Simulation summary

Compound; Space group; System; Method; Remark; Substitution energy E_sub [eV]
SnCdF6; R-3, no. 148; indium substitutional on cadmium (In(Cd)), 1 in 4; PBEsol; -; 0.19
A15 Mo3Si; Pm-3n, no. 223; arsenic substitutional on silicon (As(Si)), 1 in 8; PET-MAD-S 1.6 (machine-learned potential); -; 0.88
SnGa3; Cm, no. 8; cadmium substitutional on gallium (Cd(Ga)) (site 1 of 3), 1 in 24; r2SCAN; doubtful: it includes the strain energy of another functional's geometry; 0.17
ordered AgBr0.75Cl0.25; Pm-3m, no. 221; lithium substitutional on silver (Li(Ag)) (next to 4 Br and 2 Cl), 1 in 16; AM05; doubtful: it includes the strain energy of another functional's geometry; -2.70
CuPt-ordered InAs0.5Sb0.5; R3m, no. 160; zinc substitutional on indium (Zn(In)) (next to 3 As and 1 Sb), 1 in 14; SevenNet-0 (machine-learned potential); -; 0.01
AuIrTi6; Pm-3, no. 200; lithium substitutional on gold (Li(Au)), 1 in 4; PET-OMAD-S (machine-learned potential); -; 2.88
HfTi2CN2; P3m1, no. 156; sodium substitutional on hafnium (Na(Hf)), 1 in 4; PET-OMat-S (machine-learned potential); -; 4.07
ordered LiFeP0.5As0.5; P4mm, no. 99; selenium substitutional on phosphorus (Se(P)), 1 in 4; PBE; -; 0.44
ordered In0.5Ga0.5S0.25Se0.75; P3m1, no. 156; germanium substitutional on gallium (Ge(Ga)) (site 2 of 2), 1 in 8; PBE+D3(BJ); -; 1.36
C; -; substitutional boron atom (B(C)) in a sheet, 1 in 54; PBE; doubtful; 0.58
In2Sc2YN5; Imm2, no. 44; carbon substitutional on nitrogen (C(N)) (site 1 of 5), 1 in 15; r2SCAN; -; 3.70
ordered PtPdGe0.5Si0.5; Cm, no. 8; antimony substitutional on silicon (Sb(Si)) (next to 4 Pd and 4 Pt), 1 in 6; PBEsol; -; 1.68
Al5GaAs6; Pmm2, no. 25; sulfur substitutional on arsenic (S(As)) (site 3 of 4), 1 in 24; PET-OMat-S (machine-learned potential); -; -0.40
Ti3CrN4; P4/mmm; C substituting for N (next to 1 Cr and 5 Ti), 1 in 16; r2SCAN; -; 1.58
ScInSi2O7; C2; Cd substituting for In, 1 in 4; r2SCAN; -; 3.32
ordered Zr0.25Ti0.75Si2; Amm2, no. 38; antimony substitutional on silicon (Sb(Si)) (next to 4 Si and 4 Ti), 1 in 24; r2SCAN; -; 1.36
B2 AlSc; Pm-3m, no. 221; zirconium substitutional on scandium (Zr(Sc)), 1 in 16; PBEsol; -; 0.28
InScYN3; P3m1, no. 156; zirconium substitutional on scandium (Zr(Sc)), 1 in 4; vdW-DF; doubtful: it includes the strain energy of another functional's geometry; 0.60
ordered SrHf0.5Ti0.5O3; I4/m, no. 87; potassium substitutional on strontium (K(Sr)), 1 in 6; LDA; doubtful: it includes the strain energy of another functional's geometry; 4.61
ordered Sn0.125Si0.375Ge0.5; P3m1, no. 156; arsenic substitutional on germanium (As(Ge)) (site 3 of 4), 1 in 16; SevenNet-l3i5 (machine-learned potential); -; 0.23
WTa; P2/m, no. 10; vanadium substitutional on tantalum (next to 2 Ta and 6 W), 1 in 16; r2SCAN; -; 0.09
orthorhombic CaCl2; Pnnm, no. 58; selenium substitutional on chlorine (Se(Cl)), 1 in 16; PET-OMat-S+D3(BJ) (machine-learned potential); -; 3.35
Hf4CN3; Pm-3m; Ti substituting for Hf (next to 6 N), 1 in 16; PET-MAD-S 1.6 (machine-learned potential); -; -0.02
GaP; R-3m; Ge substituting for Ga, 1 in 26; PBEsol; doubtful; 0.96